- BaBiAgSSe2 (Cmcm): DFT-r2SCAN electron band mass 0.34 m₀
- Sr2Na4SeS3 (Cm): DFT-PBEsol electron band mass 0.26 m₀
- potassium niobium oxide (Amm2): DFT-r2SCAN electron band mass 0.53 m₀
- Ca4GeTe3S2 (P1): DFT-r2SCAN (remark: doubtful) electron band mass 0.48 m₀
- Sn3Ge3S4Se8, freestanding sheet: r2SCAN+D3(BJ) electron band mass 0.38 m₀
- CaMgS2O8 (P-3m1): vdW-DF3-opt1 electron band mass 0.62 m₀
- NaCN4H3O (Pmma), sheet, 2 layers: HSE06+D3 electron band mass 1.23 m₀
- ordered GeTe0.75S0.25Se (P1): rev-vdW-DF2 electron band mass 0.68 m₀
- CdZn2Te3 (Imm2): HISS electron band mass 0.12 m₀
- Sn2HgO2Cl2 (C2/m): DFT-r2SCAN electron band mass 0.60 m₀
- Mg2Al2Se3Te2 (P-3m1): PBEsol+D3(BJ) electron band mass 0.29 m₀
- CsInBr3 (P-1): DFT-r2SCAN electron band mass 1.08 m₀
- SnAt2 (P63mc), freestanding sheet, 1 layer: r2SCAN+rVV10 electron band mass 0.20 m₀
- Sb6SSe3Te5 (Cm): r2SCAN+D3(BJ) (remark: doubtful: the gap is so narrow that the bands may be inverted) electron band mass 0.18 m₀
- KNaTlPO4 (I-4): MS0 electron band mass 0.82 m₀
- Hf4Pt2NiPdGe4 (Cm): BLYP (remark: doubtful) electron band mass 1.11 m₀
- ordered Ba0.5Sr0.5WO4 (I-4): DFT-PBEsol (remark: doubtful) electron band mass 1.94 m₀
- NbSe2Br2 (C2/m): MS1 electron band mass 1.28 m₀
- ZnCN2 (R-3m): DFT (LDA) electron band mass 0.70 m₀
- CaS2O6 (R3): DFT (LDA) electron band mass 0.94 m₀
- Mg2NiBr6 (C2/m), freestanding sheet, 2 layers: HSE03 electron band mass 2.10 m₀
- InAlCl6 (C2): rVV10 electron band mass 0.69 m₀
- CaCu2GeS4 (I-42m): r2SCAN+rVV10 electron band mass 0.67 m₀
- CrSeI (Pmmn), freestanding sheet, 1 layer: rVV10 electron band mass 0.49 m₀